DFT results

compound & space group & system & method & remark & result & experiment \\
\hline
1T-RhTe2 & P-3m1 & (10-10) surface, 10.2 Å film & DFT-PBE & doubtful: it includes the strain energy of another functional's geometry & surface energy per unit area 0.6 J m⁻² & - \\
Mo$_2$Se$_3$Te & No. 156 & neutral Mo vacancy (VMo) (next to 3 Se and 3 Te), 24 atoms/cell & hybrid DFT (HSE06) & doubtful & net magnetic moment of the simulation cell (spin only) 0.000 Bohr magnetons & - \\
3C-silicon carbide & No. 216 & - & DFT (LDA) & - & unit cell dimension a 4.335 Å; crystal density 3.269 g/cm3; average nearest-neighbor distance ⟨d$_{NN}$⟩ 1.877 Å; smallest separation between two non-hydrogen atoms 1.877 Å & a = 4.36 Å (3C, 300 K), density = 3.217 g/cm³ (β, zincblende, x-ray) \\
MgAlB$_4$ & No. 71 & substitutional Hg on the Al site (HgAl), 1 out of 4 & DFT-PBEsol & - & DOS within ~0.4 eV of E$_F$ 0.173 states/eV per atom & - \\
WMoN & No. 119 & - & DFT-PBEsol & - & volume per atom 12 Å3/atom & - \\
MgSn & - & (100) film, about 11 Å thick (on the ordered crystal's own axes), with Cd for the outermost Mg & PBEsol+D3(BJ) & - & calculated band gap E$_g$ 0.0 eV & - \\
W$_2$MoTe$_3$SSe$_2$ & - & sheet & DFT (r2SCAN) & - & m$_e$* 0.44 m0 & - \\
TaWO$_4$ & No. 65 & (010) slab, 14.2 Å thick & DFT-PBE & - & average nearest-neighbor distance ⟨d$_{NN}$⟩ 1.983 Å; film thickness t from the outermost nuclear positions 13.85 Å; shortest interatomic distance 1.869 Å & - \\
GeSi$_2$C$_2$Sn & No. 156 & substitutional Al on the Si site (AlSi) (next to 4 C), 1 out of 8 & DFT (LDA) & doubtful: it includes the strain energy of another functional's geometry & energy of substitution -1.0 eV & - \\
Na$_4$LiF$_5$ & No. 166 & neutral F vacancy (VF) (site 2 of 3), 30 atoms/cell & DFT-PBEsol & - & average outward displacement of the defect's nearest neighbors 0.080 Å; maximum host-atom displacement 0.085 Å & - \\
NaCl-type cadmium selenide & - & (001) slab, 8.5 Å thick & DFT-PBEsol & - & surface energy per unit area 0.3 J m⁻² & - \\
molybdenum(VI) oxide & - & substitutional P on the O site (PO) (site 1 of 3) in a sheet, dopant: P, 16.7% & DFT-PBEsol & doubtful & workfunction 7.2 eV & - \\
3R-MoSSe & R3m & sheet, 4 layers & DFT (LDA) & doubtful & workfunction 5.8 eV & - \\
ScInSi$_2$O$_7$ & No. 5 & substitutional Zn on the In site (ZnIn), 1 out of 4 & B3LYP & - & calculated width of the largest electronic gap close to E$_F$ 4.938 eV; calculated highest occupied to lowest unoccupied eigenvalue gap 0.654 eV; net magnetic moment of the simulation cell (spin only) 1 Bohr magnetons; largest local spin magnetic moment μ$_{spin}$ 0.190 Bohr magnetons & - \\
magnesium orthostannate & No. 55 & (010) slab, 14.7 Å thick & DFT-PBE & doubtful: it includes the strain energy of another functional's geometry & surface energy per unit area 1.0 J m⁻² & - \\
ScGa$_2$N$_3$ & No. 156 & neutral Ga vacancy (VGa) (site 2 of 4), 48 atoms/cell & DFT (LDA) & - & average outward displacement of the defect's nearest neighbors 0.232 Å; maximum host-atom displacement 0.244 Å & - \\
AgCuI$_2$ & No. 156 & - & MACE-MPA-0 (machine-learned potential) & - & volume per atom 32 Å3/atom & - \\
TiFeB$_2$ & No. 31 & (110) slab, 8.0 Å thick & DFT-PBE & not the ground state & workfunction 4.4 eV & - \\
MgSn$_3$O$_4$ & No. 25 & sheet, 2-layer & DFT (LDA) & - & calculated band gap E$_g$ 1.1 eV & - \\
HfGe$_3$O$_8$ & No. 65 & substitutional N on the O site (NO) (site 1 of 3), dopant: N, 12.5% & DFT-PBEsol & - & net magnetic moment of the simulation cell (spin only) 1 Bohr magnetons; largest local spin magnetic moment μ$_{spin}$ 0.659 Bohr magnetons & - \\
Cd3Zn3TeS2Se3 & P31m & - & DFT-PBE & - & volume per atom 26 Å3/atom & - \\
ZrTiN$_2$ & No. 123 & (110) slab, 4.5 Å thick & DFT-PBE & - & average nearest-neighbor distance ⟨d$_{NN}$⟩ 2.122 Å; film thickness t from the outermost nuclear positions 2.265 Å; shortest interatomic distance 2.070 Å & - \\
Sc$_3$AlN$_4$ & No. 215 & - & PET-OMat-S (machine-learned potential) & - & E$_{mix}$ (ref. AlN and ScN, both F$\bar{4}$3m) 70.04 meV/atom & - \\
BaSrZrTiO6 & F-43m & - & DFT (r2SCAN) & - & m$_e$* 0.67 m0 & - \\
Ti$_4$Ni$_4$Ge$_2$PtSi & No. 6 & - & DFT-PBE & - & average nearest-neighbor distance around Si (CN = 9) 2.489 Å; average nearest-neighbor distance around Pt (CN = 9) 2.580 Å & - \\
In$_5$Sb$_4$Bi & No. 160 & - & SevenNet-l3i5 (machine-learned potential) & - & lowest Γ-point phonon frequency excluding acoustic modes (imaginary reported as negative) 19.16 cm^-1 & - \\
W2SSe3 & P3m1 & neutral S interstitial, 24-atom cell & PBE+D3(BJ) & - & maximum host-atom displacement 1.423 Å & - \\
CdBiS2Br & C2/m & (110) surface, 7.8 Å film & DFT (LDA) & doubtful: it includes the strain energy of another functional's geometry & surface energy per unit area 0.4 J m⁻² & - \\
rocksalt hafnium nitride & No. 225 & substitutional Sn on the Hf site (SnHf), dopant: Sn, 12.5% & DFT-PBEsol & - & DOS within ~0.4 eV of E$_F$ 0.314 states/eV per atom & - \\
NiO$_8$Cl$_2$ & No. 148 & sheet, 1-layer-thick film & rev-vdW-DF2 & - & net magnetization 0.2 Bohr magnetons per atom & - \\
Al$_5$GaAs$_4$Sb$_2$ & No. 1 & - & PET-OMat-S+D3(BJ) (machine-learned potential) & - & arithmetic mean of the Voigt and Reuss shear moduli 35.55 GPa; VRH Young's modulus 90.28 GPa; highest Gamma-point phonon wavenumber of the calculated cell 358.4 cm^-1; E$_{mix}$ (ref. Ga$_3$As$_2$Sb and Al$_3$As$_2$Sb, both Imm2) 2.776 meV/atom & - \\
Cs$_2$ZrPAs & No. 71 & - & DFT-PBE & - & formation enthalpy -0.3 eV atom⁻¹ & - \\